Computed values

Interstitial Ti at the Frank partial of vacancy type in Si (space group Fd-3m) (Burgers vector 1/3⟨111⟩, line along ⟨110⟩, fault plane (111), core structure: 5/7 ring, with every atom fourfold, one defect per 15.4 Å of line) was studied in r2SCAN meta-GGA (remark: an electronic state is unsure), where its nearest-neighbour distance of Ti in the bulk, charge state +1 equals 2.47 angstrom, its Löwdin partial charge of Ti in the bulk for the +1 charge state equals 0.51 e and its Hirshfeld μ(Ti), bulk site, charge state +1 equals 1.41 Bohr magnetons.
Within r2SCAN meta-GGA, Ge-site Ti impurity at the 90-degree Shockley partial dislocation in Ge (space group Fd-3m) (Burgers vector 1/6⟨112⟩, line along ⟨110⟩, glide plane (111), core structure: glide set, with the single-period reconstruction, one defect per 16.1 Å of line) is found to have a nearest-neighbour distance of Ti in the bulk, charge state -1 of 2.51 angstrom, a Löwdin partial charge of Ti in the bulk for the -1 charge state of 0.87 e and a Hirshfeld μ(Ti), bulk site, charge state -1 of 0.84 Bohr magnetons.